First-principles data

At the r²SCAN level, SrAg₂S₂ in P3̄m1 shows a formation energy of -1.06 eV/atom.
According to HLE16, Cs₃Tl₂GaO₆ in C2/m (+1.5% biaxial strain parallel to (010), zero out-of-plane strain) has an electron effective mass of 0.43 m_e.